Calculated properties

tetragonal Sr-Rh-Ga compound SrRhGa (P4/nmm), -1.5% biaxial strain in the (001) plane by DFT (r2SCAN) → strain normal to the (001) plane 1.913 %
tetragonal Zr-W compound Zr3W2 (I4/mmm) by hybrid DFT (HSE06) → calculated band gap 0.0 eV
cubic cesium strontium mercury chloride (Cs2SrHgCl6) (Fm-3m) by DFT-PBEsol → lowest optical phonon at the zone centre (negative if imaginary) -40.82 cm⁻¹, mean electronic relative permittivity 3.155, long-wavelength refractive index (mean over directions) 1.776, birefringence (extraordinary less ordinary index) 0.000
MgZnCdBeSe4 (I-4) by MACE-MPA-0 (machine-learned potential) → elastic constant C44 33.36 GPa, Poisson's ratio (Hill average) 0.308, longitudinal speed of sound in a polycrystal 4.344 km/s, transverse speed of sound in a polycrystal 2.288 km/s, elastic Debye temperature 263.8 K
monoclinic Ag2CO3, at 4 GPa by PET-OMAD-S (machine-learned potential) → bulk modulus 99 GPa
GaBP2 (R3m), +1% biaxial strain in the (10-10) plane by DFT (r2SCAN) → energy relative to the unstrained cell 2.704 meV/atom, mean in-plane stress, positive in tension 2.720 GPa
CaLaIn4 (Imm2), -2% uniaxial strain along [100] by DFT (r2SCAN) → lowest optical phonon at the zone centre (negative if imaginary) 33.61 cm⁻¹
trigonal Sr3Ga3Ge2SbO14 (P321), -1.5% biaxial strain in the (0001) plane by hybrid DFT (HSE06) → calculated smallest direct gap 5.221 eV